Relaxed structures from a DFT study of the etch step (*N)2(*NH)SiH + HCl(g) → (*N)2(*NH)SiCl + H2(g) (HCl replacing H) on β-Si3N4(0001) with 6.0 Si-H and 6.0 NH per nm²

They can include metastable forms, forms that only their symmetry keeps from distorting, and reference structures, such as a clean host or a free molecule. Many lattices were held, and may come from another functional. Learned potentials proposed many of the starting structures, and made any amorphous part.

A slab (1 Cl, 37 H, 60 N and 45 Si atoms), relaxed in r2SCAN+rVV10 with the first 60 atoms held:
143
Lattice="13.1581 0 0 -6.5791 11.3953 0 0 0 25" pbc="T T F"
H 10.907 0.976 6
H 6.859 1.361 6
H 1.971 1.461 6
H 4.328 4.775 6
H 0.28 5.159 6
H 8.55 5.26 6
H -2.251 8.573 6
H 6.859 8.958 6
H 1.971 9.058 6
H 4.546 1.866 6.36
H -0.657 2.727 6.36
H 9.269 3.005 6.359
H -2.033 5.664 6.36
H 5.922 6.525 6.36
H 2.689 6.803 6.359
H 4.546 9.463 6.36
H -0.657 10.323 6.36
H -3.89 10.602 6.359
N 8.772 0 7.197
Si 10.487 0.212 7.197
Si 7.731 1.379 7.197
Si 1.52 2.207 7.197
N -0.203 2.392 7.197
N 4.609 2.426 7.197
N 8.752 2.779 7.197
N 2.193 3.798 7.197
Si 3.908 4.011 7.197
Si 1.152 5.177 7.197
Si 8.099 6.006 7.197
N -1.97 6.225 7.197
N 6.376 6.191 7.197
N 2.173 6.577 7.197
N -4.386 7.597 7.197
Si -2.672 7.809 7.197
Si 7.731 8.975 7.197
Si 1.52 9.804 7.197
N -0.203 9.989 7.197
N 4.609 10.023 7.197
N -4.406 10.375 7.197
N 4.386 0 8.649
N 10.985 1.02 8.649
N 1.97 1.372 8.649
N 6.783 1.406 8.649
Si 5.059 1.591 8.649
Si -1.152 2.42 8.649
Si 9.251 3.586 8.649
N -2.193 3.799 8.649
N 4.406 4.818 8.649
N 0.203 5.205 8.649
N 8.549 5.171 8.649
Si -1.52 5.389 8.649
Si 5.427 6.218 8.649
Si 2.672 7.384 8.649
N 4.386 7.597 8.649
N -2.173 8.617 8.649
N 1.97 8.969 8.649
N 6.782 9.003 8.649
Si 5.059 9.188 8.649
Si -1.152 10.017 8.649
Si -3.908 11.183 8.649
N 8.771 0 10.109
Si 10.487 0.202 10.09
Si 7.738 1.385 10.093
Si 1.511 2.212 10.092
N -0.217 2.392 10.103
N 4.616 2.414 10.102
N 8.761 2.789 10.102
N 2.194 3.799 10.11
Si 3.91 4.001 10.094
Si 1.161 5.184 10.093
Si 8.089 6.009 10.094
N -1.963 6.21 10.104
N 6.361 6.193 10.103
N 2.183 6.59 10.104
N -4.386 7.596 10.108
Si -2.67 7.797 10.093
Si 7.741 8.981 10.09
Si 1.509 9.809 10.093
N -0.219 9.99 10.104
N 4.618 10.011 10.104
N -4.399 10.388 10.103
N 10.961 1.024 11.525
N 1.985 1.392 11.528
N 6.787 1.384 11.53
N 4.385 4.824 11.532
N 0.213 5.181 11.531
N 8.565 5.185 11.53
N -2.197 8.618 11.531
N 1.984 8.989 11.532
N 6.792 8.978 11.526
Si 5.072 1.59 11.567
Si -1.157 2.402 11.569
Si 9.245 3.598 11.567
Si -1.501 5.386 11.567
Si 5.42 6.208 11.569
Si 2.664 7.401 11.568
Si 5.081 9.194 11.571
Si -1.165 10.002 11.567
Si -3.922 11.197 11.57
N -2.19 3.795 11.685
N 4.386 7.605 11.692
N -2.198 11.393 11.686
N 4.602 2.494 12.95
N 8.698 2.736 12.948
N 6.439 6.162 12.95
Si 10.459 0.267 12.996
Si 7.694 1.347 13.004
Si 1.571 2.198 13.003
N -0.14 2.337 12.957
Si 3.896 4.056 13.005
Si 1.121 5.149 13.005
Si 8.144 5.99 13.005
N -1.966 6.288 12.951
N 2.116 6.544 12.951
Si -2.676 7.846 13.005
Si 7.702 8.928 12.998
Si 1.552 9.79 13.005
N -0.151 9.954 12.952
N 4.637 10.115 12.967
N -4.484 10.343 12.955
N -4.378 7.59 13.146
N 2.185 11.39 13.147
N 2.192 3.803 13.151
H 4.526 1.932 13.79
H -0.593 2.653 13.807
H 9.195 2.976 13.797
H -2 5.738 13.801
H 5.984 6.471 13.8
H 2.614 6.783 13.8
H 4.499 9.534 13.788
H -0.61 10.265 13.8
H -3.991 10.584 13.808
H 10.912 1.076 14.145
H 6.777 8.917 14.149
H 2.039 1.402 14.155
H 6.782 1.361 14.167
H 4.366 4.843 14.165
H 0.204 5.16 14.165
H 8.588 5.191 14.166
H -2.212 8.634 14.168
H 2.007 8.992 14.164
H 6.33 11.197 14.68
Cl 6.524 11.345 15.945

A slab (1 Cl, 37 H, 60 N and 45 Si atoms), relaxed in r2SCAN+rVV10 with the first 60 atoms held:
143
Lattice="13.1581 0 0 -6.5791 11.3953 0 0 0 25" pbc="T T F"
H 10.907 0.976 6
H 6.859 1.361 6
H 1.971 1.461 6
H 4.328 4.775 6
H 0.28 5.159 6
H 8.55 5.26 6
H -2.251 8.573 6
H 6.859 8.958 6
H 1.971 9.058 6
H 4.546 1.866 6.36
H -0.657 2.727 6.36
H 9.269 3.005 6.359
H -2.033 5.664 6.36
H 5.922 6.525 6.36
H 2.689 6.803 6.359
H 4.546 9.463 6.36
H -0.657 10.323 6.36
H -3.89 10.602 6.359
N 8.772 0 7.197
Si 10.487 0.212 7.197
Si 7.731 1.379 7.197
Si 1.52 2.207 7.197
N -0.203 2.392 7.197
N 4.609 2.426 7.197
N 8.752 2.779 7.197
N 2.193 3.798 7.197
Si 3.908 4.011 7.197
Si 1.152 5.177 7.197
Si 8.099 6.006 7.197
N -1.97 6.225 7.197
N 6.376 6.191 7.197
N 2.173 6.577 7.197
N -4.386 7.597 7.197
Si -2.672 7.809 7.197
Si 7.731 8.975 7.197
Si 1.52 9.804 7.197
N -0.203 9.989 7.197
N 4.609 10.023 7.197
N -4.406 10.375 7.197
N 4.386 0 8.649
N 10.985 1.02 8.649
N 1.97 1.372 8.649
N 6.783 1.406 8.649
Si 5.059 1.591 8.649
Si -1.152 2.42 8.649
Si 9.251 3.586 8.649
N -2.193 3.799 8.649
N 4.406 4.818 8.649
N 0.203 5.205 8.649
N 8.549 5.171 8.649
Si -1.52 5.389 8.649
Si 5.427 6.218 8.649
Si 2.672 7.384 8.649
N 4.386 7.597 8.649
N -2.173 8.617 8.649
N 1.97 8.969 8.649
N 6.782 9.003 8.649
Si 5.059 9.188 8.649
Si -1.152 10.017 8.649
Si -3.908 11.183 8.649
N 8.771 0 10.108
Si 10.487 0.2 10.092
Si 7.739 1.385 10.093
Si 1.512 2.207 10.102
N -0.216 2.388 10.105
N 4.613 2.413 10.101
N 8.76 2.789 10.1
N 2.193 3.795 10.112
Si 3.91 4 10.092
Si 1.161 5.184 10.093
Si 8.089 6.011 10.093
N -1.966 6.211 10.1
N 6.362 6.192 10.101
N 2.182 6.588 10.102
N -4.385 7.599 10.11
Si -2.669 7.799 10.093
Si 7.739 8.983 10.093
Si 1.507 9.809 10.093
N -0.219 9.991 10.102
N 4.616 10.011 10.102
N -4.403 10.394 10.103
N 10.959 1.021 11.531
N 6.792 1.388 11.53
N 4.387 4.824 11.527
N 0.209 5.189 11.529
N 8.559 5.185 11.53
N -2.192 8.616 11.531
N 1.982 8.99 11.531
N 6.788 8.972 11.527
N 1.977 1.387 11.568
Si 5.078 1.593 11.566
Si -1.172 2.406 11.561
Si 9.239 3.6 11.564
Si -1.506 5.39 11.564
Si 5.419 6.207 11.564
Si 2.664 7.405 11.564
Si 5.076 9.187 11.566
Si -1.162 10.003 11.568
Si -3.911 11.187 11.572
N 4.386 0.003 11.677
N 10.961 3.8 11.673
N 4.385 7.598 11.678
N 4.61 2.498 12.946
N 8.7 2.74 12.948
N 6.431 6.157 12.95
N -1.973 6.288 12.949
N 4.606 10.091 12.948
N -4.437 10.293 12.929
Si 10.473 0.253 13.007
Si 7.699 1.349 13.005
Si 1.532 2.245 12.997
N -0.161 2.371 12.952
Si 3.902 4.056 12.998
Si 1.117 5.166 13.001
Si 8.136 5.982 13.007
N 2.116 6.554 12.95
Si -2.686 7.848 13.005
Si 7.701 8.925 12.998
Si 1.558 9.795 13.006
N -0.147 9.963 12.951
N 2.191 3.816 13.123
N 8.77 0 13.152
N 8.771 7.579 13.154
H 4.499 1.931 13.78
H -0.621 2.667 13.804
H 9.197 2.983 13.796
H -2.029 5.73 13.793
H 5.972 6.461 13.8
H 2.615 6.792 13.798
H 4.588 9.546 13.802
H -0.604 10.276 13.799
H -3.979 10.566 13.79
H 10.946 1.039 14.168
H 6.785 1.369 14.167
H 4.353 4.842 14.166
H 0.21 5.165 14.169
H 8.578 5.177 14.166
H -2.216 8.628 14.169
H 2.003 8.997 14.17
H 6.786 8.953 14.16
Cl 2.051 1.338 14.805
H 5.174 0.011 15.691
H -1.682 10.748 15.906

A slab (1 Cl, 37 H, 60 N and 45 Si atoms), relaxed in r2SCAN+rVV10 with the first 60 atoms held:
143
Lattice="13.1581 0 0 -6.5791 11.3953 0 0 0 25" pbc="T T F"
H 10.907 0.976 6
H 6.859 1.361 6
H 1.971 1.461 6
H 4.328 4.775 6
H 0.28 5.159 6
H 8.55 5.26 6
H -2.251 8.573 6
H 6.859 8.958 6
H 1.971 9.058 6
H 4.546 1.866 6.36
H -0.657 2.727 6.36
H 9.269 3.005 6.359
H -2.033 5.664 6.36
H 5.922 6.525 6.36
H 2.689 6.803 6.359
H 4.546 9.463 6.36
H -0.657 10.323 6.36
H -3.89 10.602 6.359
N 8.772 0 7.197
Si 10.487 0.212 7.197
Si 7.731 1.379 7.197
Si 1.52 2.207 7.197
N -0.203 2.392 7.197
N 4.609 2.426 7.197
N 8.752 2.779 7.197
N 2.193 3.798 7.197
Si 3.908 4.011 7.197
Si 1.152 5.177 7.197
Si 8.099 6.006 7.197
N -1.97 6.225 7.197
N 6.376 6.191 7.197
N 2.173 6.577 7.197
N -4.386 7.597 7.197
Si -2.672 7.809 7.197
Si 7.731 8.975 7.197
Si 1.52 9.804 7.197
N -0.203 9.989 7.197
N 4.609 10.023 7.197
N -4.406 10.375 7.197
N 4.386 0 8.649
N 10.985 1.02 8.649
N 1.97 1.372 8.649
N 6.783 1.406 8.649
Si 5.059 1.591 8.649
Si -1.152 2.42 8.649
Si 9.251 3.586 8.649
N -2.193 3.799 8.649
N 4.406 4.818 8.649
N 0.203 5.205 8.649
N 8.549 5.171 8.649
Si -1.52 5.389 8.649
Si 5.427 6.218 8.649
Si 2.672 7.384 8.649
N 4.386 7.597 8.649
N -2.173 8.617 8.649
N 1.97 8.969 8.649
N 6.782 9.003 8.649
Si 5.059 9.188 8.649
Si -1.152 10.017 8.649
Si -3.908 11.183 8.649
N 8.772 -0.001 10.11
Si 10.488 0.201 10.093
Si 7.739 1.385 10.094
Si 1.509 2.211 10.091
N -0.218 2.39 10.103
N 4.614 2.412 10.105
N 8.76 2.791 10.102
N 2.192 3.797 10.11
Si 3.91 4 10.093
Si 1.161 5.185 10.093
Si 8.089 6.011 10.093
N -1.962 6.211 10.103
N 6.361 6.192 10.103
N 2.182 6.59 10.104
N -4.386 7.598 10.11
Si -2.669 7.798 10.094
Si 7.74 8.984 10.093
Si 1.509 9.808 10.094
N -0.218 9.989 10.102
N 4.617 10.01 10.103
N -4.4 10.391 10.102
N 10.964 1.02 11.532
N 1.982 1.387 11.533
N 6.793 1.385 11.533
N 4.379 4.824 11.531
N 0.214 5.185 11.533
N 8.561 5.189 11.531
N -2.191 8.615 11.533
N 1.979 8.988 11.535
N 6.794 8.991 11.533
Si 5.078 1.587 11.568
Si -1.165 2.404 11.563
Si 9.242 3.603 11.565
Si -1.502 5.388 11.565
Si 5.417 6.205 11.566
Si 2.664 7.403 11.567
Si 5.079 9.19 11.568
Si -1.159 10 11.568
Si -3.911 11.193 11.568
N -2.193 3.798 11.677
N 4.387 7.599 11.681
N -2.192 11.392 11.673
N -0.146 2.368 12.947
N 8.702 2.743 12.949
N 6.434 6.162 12.95
Si 10.475 0.254 13.007
Si 7.705 1.35 13.006
Si 1.555 2.213 12.985
N 4.604 2.488 12.95
Si 3.904 4.05 13.005
Si 1.123 5.153 13.006
Si 8.14 5.996 13.005
N -1.972 6.284 12.951
N 2.122 6.543 12.952
Si -2.678 7.844 13.007
Si 7.706 8.946 13.005
Si 1.556 9.795 13.009
N -0.148 9.968 12.955
N 4.607 10.09 12.952
N -4.445 10.336 12.957
N 8.773 0 13.156
N 2.196 3.801 13.154
N -4.383 7.595 13.156
H 4.718 1.988 13.825
H -0.598 2.698 13.791
H 9.2 2.985 13.796
H -2.019 5.729 13.797
H 5.981 6.494 13.792
H 2.617 6.788 13.8
H 4.566 9.537 13.799
H -0.607 10.31 13.792
H -3.828 10.453 13.755
H 10.949 1.041 14.166
H 1.961 1.405 14.172
H 6.795 1.371 14.169
H 4.373 4.829 14.171
H 0.211 5.162 14.17
H 8.585 5.193 14.166
H -2.209 8.631 14.165
H 2.004 8.995 14.169
H 6.784 8.954 14.161
H 3.048 0.865 15.089
Cl 3.998 0.253 15.749

A slab (1 Cl, 35 H, 60 N and 45 Si atoms), relaxed in r2SCAN+rVV10 with the first 60 atoms held:
141
Lattice="13.1581 0 0 -6.5791 11.3953 0 0 0 25" pbc="T T F"
H 10.907 0.976 6
H 6.859 1.361 6
H 1.971 1.461 6
H 4.328 4.775 6
H 0.28 5.159 6
H 8.55 5.26 6
H -2.251 8.573 6
H 6.859 8.958 6
H 1.971 9.058 6
H 4.546 1.866 6.36
H -0.657 2.727 6.36
H 9.269 3.005 6.359
H -2.033 5.664 6.36
H 5.922 6.525 6.36
H 2.689 6.803 6.359
H 4.546 9.463 6.36
H -0.657 10.323 6.36
H -3.89 10.602 6.359
N 8.772 0 7.197
Si 10.487 0.212 7.197
Si 7.731 1.379 7.197
Si 1.52 2.207 7.197
N -0.203 2.392 7.197
N 4.609 2.426 7.197
N 8.752 2.779 7.197
N 2.193 3.798 7.197
Si 3.908 4.011 7.197
Si 1.152 5.177 7.197
Si 8.099 6.006 7.197
N -1.97 6.225 7.197
N 6.376 6.191 7.197
N 2.173 6.577 7.197
N -4.386 7.597 7.197
Si -2.672 7.809 7.197
Si 7.731 8.975 7.197
Si 1.52 9.804 7.197
N -0.203 9.989 7.197
N 4.609 10.023 7.197
N -4.406 10.375 7.197
N 4.386 0 8.649
N 10.985 1.02 8.649
N 1.97 1.372 8.649
N 6.783 1.406 8.649
Si 5.059 1.591 8.649
Si -1.152 2.42 8.649
Si 9.251 3.586 8.649
N -2.193 3.799 8.649
N 4.406 4.818 8.649
N 0.203 5.205 8.649
N 8.549 5.171 8.649
Si -1.52 5.389 8.649
Si 5.427 6.218 8.649
Si 2.672 7.384 8.649
N 4.386 7.597 8.649
N -2.173 8.617 8.649
N 1.97 8.969 8.649
N 6.782 9.003 8.649
Si 5.059 9.188 8.649
Si -1.152 10.017 8.649
Si -3.908 11.183 8.649
N 8.771 0 10.108
Si 10.487 0.2 10.092
Si 7.739 1.384 10.093
Si 1.511 2.207 10.101
N -0.217 2.388 10.105
N 4.613 2.413 10.101
N 8.761 2.789 10.101
N 2.192 3.794 10.111
Si 3.909 4 10.091
Si 1.16 5.184 10.093
Si 8.089 6.011 10.093
N -1.965 6.212 10.101
N 6.362 6.193 10.101
N 2.181 6.588 10.103
N -4.385 7.599 10.11
Si -2.669 7.799 10.094
Si 7.739 8.983 10.093
Si 1.508 9.809 10.093
N -0.219 9.99 10.103
N 4.617 10.011 10.102
N -4.404 10.394 10.103
N 10.959 1.022 11.531
N 6.793 1.387 11.53
N 4.384 4.825 11.525
N 0.209 5.19 11.529
N 8.558 5.186 11.529
N -2.192 8.616 11.532
N 1.982 8.99 11.531
N 6.788 8.97 11.526
N 1.977 1.387 11.568
Si 5.079 1.594 11.567
Si -1.173 2.407 11.56
Si 9.238 3.6 11.564
Si -1.507 5.391 11.565
Si 5.418 6.207 11.564
Si 2.663 7.404 11.564
Si 5.076 9.187 11.566
Si -1.162 10.003 11.568
Si -3.912 11.187 11.573
N 4.386 0.004 11.678
N 10.961 3.801 11.675
N 4.384 7.598 11.679
N 4.611 2.501 12.945
N 8.698 2.741 12.948
N 6.43 6.156 12.949
N -1.974 6.289 12.95
N 4.607 10.091 12.948
N -4.44 10.294 12.928
Si 10.473 0.253 13.006
Si 7.699 1.348 13.006
Si 1.532 2.246 12.996
N -0.161 2.375 12.951
Si 3.901 4.058 12.997
Si 1.117 5.167 13.002
Si 8.135 5.983 13.006
N 2.116 6.554 12.951
Si -2.688 7.85 13.006
Si 7.699 8.925 12.998
Si 1.559 9.795 13.006
N -0.146 9.963 12.951
N 2.191 3.817 13.122
N 8.771 0 13.153
N 8.77 7.579 13.156
H 4.515 1.939 13.783
H -0.621 2.672 13.802
H 9.19 2.989 13.797
H -2.027 5.732 13.794
H 5.971 6.462 13.798
H 2.612 6.797 13.799
H 4.584 9.544 13.8
H -0.605 10.274 13.799
H -3.995 10.573 13.793
H 10.946 1.04 14.166
H 6.784 1.364 14.167
H 4.35 4.846 14.164
H 0.211 5.166 14.17
H 8.576 5.176 14.165
H -2.218 8.633 14.168
H 2.004 8.995 14.168
H 6.784 8.955 14.16
Cl 2.046 1.339 14.806
